Relaxed structures from a DFT study of CH3NC adsorbed on Al/Ru-terminated RuAl(110)

They can include metastable forms and reference structures, such as a clean host or a free molecule. Learned potentials proposed many of the starting structures, and made any amorphous part.

A slab (Al32C2H3NRu32), relaxed in rev-vdW-DF2 with the first 32 atoms held:
70
Lattice="10.3674 0 0 -3.4558 9.7744 0 0 0 25" pbc="T T F"
Ru 0.864 1.222 6
Al 3.456 1.222 6
Ru 6.048 1.222 6
Al 8.639 1.222 6
Al 0 3.665 6
Ru 2.592 3.665 6
Al 5.184 3.665 6
Ru 7.776 3.665 6
Ru -0.864 6.109 6
Al 1.728 6.109 6
Ru 4.32 6.109 6
Al 6.912 6.109 6
Al -1.728 8.553 6
Ru 0.864 8.553 6
Al 3.456 8.553 6
Ru 6.048 8.553 6
Al 0 0 8.116
Ru 2.592 0 8.116
Al 5.184 0 8.116
Ru 7.776 0 8.116
Ru -0.864 2.444 8.116
Al 1.728 2.444 8.116
Ru 4.32 2.444 8.116
Al 6.912 2.444 8.116
Al -1.728 4.887 8.116
Ru 0.864 4.887 8.116
Al 3.456 4.887 8.116
Ru 6.048 4.887 8.116
Ru -2.592 7.331 8.116
Al 0 7.331 8.116
Ru 2.592 7.331 8.116
Al 5.184 7.331 8.116
Ru 0.867 1.231 10.211
Al 3.455 1.22 10.169
Ru 6.04 1.223 10.209
Al 8.631 1.211 10.202
Al 0.001 3.682 10.214
Ru 2.595 3.659 10.209
Al 5.183 3.664 10.226
Ru 7.777 3.66 10.214
Ru -0.888 6.127 10.213
Al 1.72 6.097 10.202
Ru 4.314 6.109 10.214
Al 6.903 6.098 10.235
Ru 6.073 8.537 10.213
Ru 0.872 8.559 10.21
Al 3.471 8.559 10.213
Al -1.717 8.569 10.257
Ru 7.792 0.003 12.306
Al 10.344 0.06 12.28
Ru 4.251 2.347 12.292
Al 6.851 2.437 12.344
Ru 9.45 2.464 12.285
Al 3.469 4.828 12.343
Al -1.732 4.908 12.346
Ru 0.861 4.904 12.306
Ru 6.036 4.871 12.319
Al 0.064 7.329 12.279
Ru 2.628 7.287 12.285
Al 5.205 7.334 12.345
Al 1.665 2.466 12.351
Ru -2.587 7.339 12.44
Al 1.77 9.723 12.351
Ru 2.606 0.02 12.468
C -1.617 8.697 13.832
N -2.226 7.833 14.508
C -2.394 7.48 15.893
H -1.943 6.492 16.076
H 6.901 7.414 16.126
H -1.917 8.231 16.54

A slab (Al32C2H3NRu32), relaxed in rev-vdW-DF2 with the first 32 atoms held:
70
Lattice="10.3674 0 0 -3.4558 9.7744 0 0 0 25" pbc="T T F"
Ru 0.864 1.222 6
Al 3.456 1.222 6
Ru 6.048 1.222 6
Al 8.639 1.222 6
Al 0 3.665 6
Ru 2.592 3.665 6
Al 5.184 3.665 6
Ru 7.776 3.665 6
Ru -0.864 6.109 6
Al 1.728 6.109 6
Ru 4.32 6.109 6
Al 6.912 6.109 6
Al -1.728 8.553 6
Ru 0.864 8.553 6
Al 3.456 8.553 6
Ru 6.048 8.553 6
Al 0 0 8.116
Ru 2.592 0 8.116
Al 5.184 0 8.116
Ru 7.776 0 8.116
Ru -0.864 2.444 8.116
Al 1.728 2.444 8.116
Ru 4.32 2.444 8.116
Al 6.912 2.444 8.116
Al -1.728 4.887 8.116
Ru 0.864 4.887 8.116
Al 3.456 4.887 8.116
Ru 6.048 4.887 8.116
Ru -2.592 7.331 8.116
Al 0 7.331 8.116
Ru 2.592 7.331 8.116
Al 5.184 7.331 8.116
Ru 0.839 1.238 10.213
Al 3.441 1.215 10.214
Ru 6.04 1.215 10.211
Ru 7.799 3.647 10.213
Al 0.008 3.677 10.235
Ru 2.597 3.666 10.214
Al 5.191 3.677 10.202
Ru -0.865 6.114 10.214
Al 1.729 6.11 10.226
Ru 4.317 6.116 10.209
Al 6.911 6.093 10.213
Ru 6.045 8.543 10.21
Al -1.719 8.563 10.202
Ru 0.871 8.552 10.209
Al 3.457 8.554 10.169
Al 8.628 1.206 10.257
Al 1.708 2.44 12.346
Al 6.849 2.444 12.281
Ru 4.284 2.487 12.285
Ru 0.876 4.904 12.319
Al 3.443 4.946 12.344
Ru 6.051 4.87 12.306
Al 8.644 4.866 12.345
Ru -2.538 7.31 12.285
Al 0.061 7.338 12.343
Ru 2.661 7.427 12.292
Al -3.432 9.713 12.279
Ru -0.88 9.771 12.306
Al 5.142 0.051 12.351
Ru 9.498 2.435 12.44
Al 5.247 7.308 12.351
Ru 4.307 9.754 12.468
C 8.542 1.067 13.832
N 9.156 1.928 14.508
C 9.426 2.213 15.893
H 0.144 2.162 16.07
H 9.089 3.233 16.128
H 8.909 1.489 16.539

A slab (Al32C2H3NRu32), relaxed in rev-vdW-DF2 with the first 32 atoms held:
70
Lattice="10.3674 0 0 -3.4558 9.7744 0 0 0 25" pbc="T T F"
Ru 0.864 1.222 6
Al 3.456 1.222 6
Ru 6.048 1.222 6
Al 8.639 1.222 6
Al 0 3.665 6
Ru 2.592 3.665 6
Al 5.184 3.665 6
Ru 7.776 3.665 6
Ru -0.864 6.109 6
Al 1.728 6.109 6
Ru 4.32 6.109 6
Al 6.912 6.109 6
Al -1.728 8.553 6
Ru 0.864 8.553 6
Al 3.456 8.553 6
Ru 6.048 8.553 6
Al 0 0 8.116
Ru 2.592 0 8.116
Al 5.184 0 8.116
Ru 7.776 0 8.116
Ru -0.864 2.444 8.116
Al 1.728 2.444 8.116
Ru 4.32 2.444 8.116
Al 6.912 2.444 8.116
Al -1.728 4.887 8.116
Ru 0.864 4.887 8.116
Al 3.456 4.887 8.116
Ru 6.048 4.887 8.116
Ru -2.592 7.331 8.116
Al 0 7.331 8.116
Ru 2.592 7.331 8.116
Al 5.184 7.331 8.116
Ru 0.861 1.215 10.237
Al 3.462 1.223 10.205
Ru 6.056 1.219 10.221
Al 8.638 1.231 10.232
Al 0.014 3.671 10.15
Ru 2.592 3.66 10.216
Al 5.178 3.66 10.209
Ru 7.781 3.671 10.221
Ru -0.863 6.107 10.207
Al 1.726 6.104 10.223
Ru 4.315 6.102 10.2
Al 6.906 6.114 10.205
Al -1.722 8.546 10.202
Ru 0.864 8.547 10.209
Al 3.45 8.553 10.216
Ru 6.048 8.574 10.238
Ru 4.313 2.433 12.311
Al 6.856 2.506 12.322
Ru 0.81 4.798 12.284
Ru 5.998 4.919 12.297
Ru -2.543 7.292 12.291
Ru 2.612 7.313 12.303
Al 5.188 7.349 12.302
Ru -0.797 9.731 12.291
Al 1.764 9.766 12.349
Ru 7.754 0.069 12.375
Al 1.748 2.385 12.354
Ru -0.86 2.51 12.38
Al 3.412 4.874 12.355
Al 8.582 4.905 12.366
Al 0.046 7.27 12.354
Al -3.324 9.684 12.383
C 9.018 1.162 13.601
N 5.836 9.723 14.056
H 5.911 8.169 15.45
C 5.767 9.257 15.439
H 4.786 9.502 15.872
H 6.563 9.735 16.03

A slab (Al32C2H3NRu32), relaxed in rev-vdW-DF2 with the first 32 atoms held:
70
Lattice="10.3674 0 0 -3.4558 9.7744 0 0 0 25" pbc="T T F"
Ru 0.864 1.222 6
Al 3.456 1.222 6
Ru 6.048 1.222 6
Al 8.639 1.222 6
Al 0 3.665 6
Ru 2.592 3.665 6
Al 5.184 3.665 6
Ru 7.776 3.665 6
Ru -0.864 6.109 6
Al 1.728 6.109 6
Ru 4.32 6.109 6
Al 6.912 6.109 6
Al -1.728 8.553 6
Ru 0.864 8.553 6
Al 3.456 8.553 6
Ru 6.048 8.553 6
Al 0 0 8.116
Ru 2.592 0 8.116
Al 5.184 0 8.116
Ru 7.776 0 8.116
Ru -0.864 2.444 8.116
Al 1.728 2.444 8.116
Ru 4.32 2.444 8.116
Al 6.912 2.444 8.116
Al -1.728 4.887 8.116
Ru 0.864 4.887 8.116
Al 3.456 4.887 8.116
Ru 6.048 4.887 8.116
Ru -2.592 7.331 8.116
Al 0 7.331 8.116
Ru 2.592 7.331 8.116
Al 5.184 7.331 8.116
Ru 0.856 1.223 10.209
Al 3.447 1.211 10.202
Ru 6.051 1.232 10.21
Al 8.638 1.22 10.169
Al -0.001 3.664 10.226
Ru 2.593 3.66 10.214
Al 5.185 3.682 10.213
Ru 7.779 3.659 10.209
Ru -0.87 6.109 10.214
Al 1.72 6.097 10.235
Ru 4.296 6.127 10.213
Al 6.904 6.097 10.202
Ru 0.889 8.536 10.213
Al -1.713 8.559 10.214
Ru 6.056 8.559 10.211
Al 3.467 8.569 10.257
Ru 2.608 0.003 12.306
Al 5.161 0.06 12.279
Ru 9.435 2.347 12.292
Al 1.667 2.437 12.343
Ru 4.266 2.464 12.285
Al 8.653 4.828 12.344
Ru 0.852 4.871 12.319
Al 3.451 4.908 12.345
Ru 6.045 4.904 12.306
Ru -2.555 7.287 12.285
Al 0.021 7.334 12.346
Al 5.247 7.329 12.28
Al 6.849 2.466 12.351
Ru 2.597 7.339 12.439
Al -3.414 9.723 12.351
Ru 7.789 0.02 12.468
C 3.556 8.705 13.832
N 2.943 7.843 14.507
C 2.673 7.559 15.892
H 2.989 6.531 16.122
H 1.589 7.632 16.076
H 3.208 8.268 16.539

A slab (Al32C2H3NRu32), relaxed in rev-vdW-DF2 with the first 32 atoms held:
70
Lattice="10.3674 0 0 -3.4558 9.7744 0 0 0 25" pbc="T T F"
Ru 0.864 1.222 6
Al 3.456 1.222 6
Ru 6.048 1.222 6
Al 8.639 1.222 6
Al 0 3.665 6
Ru 2.592 3.665 6
Al 5.184 3.665 6
Ru 7.776 3.665 6
Ru -0.864 6.109 6
Al 1.728 6.109 6
Ru 4.32 6.109 6
Al 6.912 6.109 6
Al -1.728 8.553 6
Ru 0.864 8.553 6
Al 3.456 8.553 6
Ru 6.048 8.553 6
Al 0 0 8.116
Ru 2.592 0 8.116
Al 5.184 0 8.116
Ru 7.776 0 8.116
Ru -0.864 2.444 8.116
Al 1.728 2.444 8.116
Ru 4.32 2.444 8.116
Al 6.912 2.444 8.116
Al -1.728 4.887 8.116
Ru 0.864 4.887 8.116
Al 3.456 4.887 8.116
Ru 6.048 4.887 8.116
Ru -2.592 7.331 8.116
Al 0 7.331 8.116
Ru 2.592 7.331 8.116
Al 5.184 7.331 8.116
Ru 0.867 1.219 10.204
Al 3.455 1.224 10.217
Ru 6.044 1.224 10.206
Al 8.639 1.221 10.23
Al -0.007 3.656 10.195
Ru 2.588 3.672 10.215
Al 5.186 3.662 10.212
Ru 7.772 3.667 10.205
Ru -0.858 6.107 10.215
Ru 4.316 6.11 10.212
Al 6.913 6.11 10.217
Al -1.731 8.554 10.211
Ru 0.866 8.551 10.212
Al 3.464 8.565 10.18
Ru 6.051 8.55 10.204
Al 1.727 6.107 10.251
Ru 2.572 0.002 12.306
Al 5.156 0.013 12.338
Al 10.332 0.017 12.335
Al 1.744 2.435 12.333
Ru 4.33 2.447 12.307
Al 6.938 2.416 12.338
Ru -0.838 2.482 12.302
Al 3.492 4.869 12.307
Ru 6.055 4.87 12.305
Al 8.626 4.901 12.334
Ru -2.592 7.343 12.307
Al 5.206 7.31 12.336
Al -0.03 7.359 12.306
Ru 4.28 9.719 12.301
Ru 0.871 4.895 12.414
Ru 2.597 7.338 12.385
C 1.696 6.183 13.773
N 1.597 6.107 15.005
H 1.823 7.971 15.946
C 2.124 6.917 16.077
H 3.227 6.872 16.084
H 1.747 6.552 17.039
